We ran DFT (PBEsol) on Mg-Zr co-doped wurtzite GaN with 16.7% Mg and 16.7% Zr on the cation sites (stress-free, one quasi-random Ga32Mg8Zr8N48 cell) (remark: not checked against measurements) and found that its thickness-extensional coupling factor squared, k_t² is 10.0 %.
When a surface Hf atom (bonded to 7 O, and to F of the adsorbate; 1.5 Å below the adsorbate-free surface's top heavy atom) beside reacted F2 (split into 2 × F (on Hf)) on bare monoclinic HfO2(-111) (coverage 0.76 per nm²) is calculated with r2SCAN ΔSCF on r2SCAN+rVV10 geometries (remark: its lab check passed, but had no case like this; other products may be lower; less sure for a transition metal in a compound), the Hf 4f7/2 core-level shift with respect to the substrate line is -0.36 eV, the initial-state component of the Hf 4f7/2 binding energy shift with respect to the substrate line is -0.50 eV and the Hf 4f7/2 core-level shift from the substrate line (final-state part only) is 0.14 eV.
We ran RPBE on r2SCAN geometries on B at an Ta site in a-Ta50Si20N30 (mean over sites) (remark: not checked against measurements; a learned potential made the glass; some hops differ from the host atom's; sites were chosen for an easy hop of the host's atom) and found that its E_bind to an adjacent Ta vacancy (> 0 for attraction) is -0.10 eV and its vacancy-mechanism activation energy referenced to Ta self-diffusion, ΔE_m − E_b with E_b positive for attraction is -0.70 eV.
When the gas-phase electron–SnCl3(NH2) collision process yielding the SnCl2(NH2)⁺ fragment ion, a neutral Cl atom and 2 free electrons is calculated with PBE0-D3(BJ)//ωB97X-D3(BJ) (remark: not checked against measurements), the E_th (thermochemical, 0 K) is 11.56 eV.
We ran r2SCAN-D4//PBE0-D3(BJ) on the gas-phase reaction MgCl(NH2) → MgCl + NH2 (remark: not checked against measurements) and found that its bond dissociation enthalpy, ΔH_298 is 324.8 kJ/mol.
When an O atom (neighbours Ga at 1.84 Å (which has 4 O), In at 2.12 Å (4 O), In at 2.24 Å (6 O); 3.26 Å from the defect) at an O vacancy (charge +1; the missing O was bonded to 2 In and 1 Ga; nearest metals In at 1.7 Å, Ga at 1.8 Å, In at 2.5 Å, Ga at 2.9 Å and Zn at 3.0 Å) in amorphous phase of In-Ga-Zn-O with 2:3:1 cation stoichiometry is calculated with LAK on r2SCAN geometries (remark: not checked against measurements; a learned potential made the glass; this form is never the stable one in HSE06), the one-third of the trace of the ¹⁷O hyperfine tensor is -48.4 MHz, the principal ¹⁷O HFCC (smallest in magnitude) is -34.4 MHz, the intermediate-magnitude principal component of the oxygen-17 hyperfine interaction is -34.8 MHz and the largest-magnitude principal value of the ¹⁷O hyperfine tensor is -76.1 MHz.
We ran HSE06-D3//r2SCAN+rVV10 on SiH3(NMe2) adsorbed on bare Si0.5Ge0.5(100), with buckled dimers (p(2×2)) (coverage 0.82 per nm², intact) (remark: the same calculation in r2SCAN+rVV10 missed its lab check; one random arrangement of the alloy; at best metastable, as a reacted form is lower in r2SCAN+rVV10) and found that its ΔE_ads (negative means binding) is -1.86 eV.
We ran HSE06 on r2SCAN geometries on a Ga atom (bonded to 4 O; 1.72 Å from the defect) at an O vacancy (charge +2; the missing O was bonded to 1 In and 2 Ga; nearest metals Ga at 1.7 Å, Ga at 2.1 Å, In at 2.8 Å, Zn at 3.0 Å and Ga at 3.4 Å) in amorphous phase of In-Ga-Zn-O with 1:4:1 cation stoichiometry (remark: such values missed their lab check; a learned potential made the glass) and found that its ⁷¹Ga QCC (C_Q) is -16.2 MHz.
When the gas-phase reaction [InH2Br]2 → 2 InH2Br is calculated with a collision-limit estimate on PBE0-D3(BJ) (remark: not checked against measurements), the log10 k_∞ (s⁻¹), upper bound, 200 °C is 4.4, the log10 k_∞ (s⁻¹), upper bound, 300 °C is 6.7 and the log10 k_∞ (s⁻¹), upper bound, 400 °C is 8.3.
We ran r2SCAN meta-GGA on an O atom (bonded to 3 In and 1 Zn; 2.78 Å from the defect) at an O vacancy (charge 0; the missing O was bonded to 2 In and 2 Zn; nearest metals In at 1.4 Å, Zn at 2.0 Å, Zn at 2.0 Å, Zn at 3.3 Å and Ga at 3.3 Å) in a-InGaZnO4 (cooling rate 270 K/ps) (remark: such values missed their lab check; a learned potential made the glass; the structure isn't a minimum in HSE06; includes a lasting rearrangement of the glass) and found that its ¹⁷O QCC (C_Q) is -3.02 MHz and its quadrupolar asymmetry parameter η_Q is 0.57.
We ran DFT (PBEsol) on diffusion of the Si self-interstitial along the (103)[010] symmetric tilt grain boundary in C11b WSi2 (remark: not checked against measurements) and found that its migration energy along [010] is 0.51 eV, its migration energy along [-301] is 2.06 eV, its excess migration barrier over bulk for the easiest direction is 0.08 eV and its migration barrier in the easiest direction minus the bulk's, plus the segregation energy is -1.57 eV.
When the gas-phase reaction MoCl5 + SiH(NH2)3 → MoHCl4 + SiCl(NH2)3 (second reactant: a molecular model of a hydride on nitride; surface modeled: silicon nitride) is calculated with transition-state theory with Eckart tunneling on PW6B95-D3(BJ)//ωB97X-D3(BJ) (remark: not checked against measurements; overstated, as the saddle lies below the reactants), the log10 of the high-pressure-limit rate constant (cm³ molecule⁻¹ s⁻¹) at 100 °C is -14.5, the log10 of the high-pressure-limit rate constant (cm³ molecule⁻¹ s⁻¹) at 200 °C is -14.8, the log10 of the high-pressure-limit rate constant (cm³ molecule⁻¹ s⁻¹) at 300 °C is -15.0 and the log10 of the high-pressure-limit rate constant (cm³ molecule⁻¹ s⁻¹) at 400 °C is -15.1.
When Mg-V co-doped wurtzite AlN with 8.33% Mg and 4.17% V on the cation sites (stress-free, one quasi-random Al42Mg4V2N48 cell) is calculated with DFT (PBEsol) (remark: the same calculation in r2SCAN+rVV10 missed its lab check), the thickness-extensional coupling factor squared, k_t² is 8.3 %.
We ran ωB97M-V//PBE0-D3(BJ) in PySCF on the gas-phase reaction SiHCl3 → SiCl2 + HCl (remark: not checked against measurements) and found that its ΔH_rxn at 298 K is 223.2 kJ/mol.
When the etch step *Ir + *OH + HBr(g) → *Ir-Br + H2O(g) (HBr turning OH into H2O; once the site has reacted with 1 HBr) on Ir(111), with a quarter layer of O in fcc hollows (2×2) (1.02 nm² cell) is calculated with RPBE//r2SCAN+rVV10 (remark: not checked against measurements; the reference surface relaxed to a lower form), the adsorption energy before reaction (negative if bound) is 0.01 eV, the reaction energy at infinite separation of both reactants and products is -1.30 eV, the ΔE from separated reactants to adsorbed products, prior to desorption is -1.34 eV and the E_des of the gaseous product is 0.04 eV.
When H interstitial in amorphous In-Ga-Zn-O (In:Ga:Zn = 5:1:6) (mean over samples, Fermi level at the conduction band minimum, against ½H2) is calculated with DD-PBE0 (remark: a learned potential made the glass; the activation energy is too high, to judge by measurements), the E_f + E_m (lowest formation energy, long-range migration barrier), q = +1 is 0.30 eV.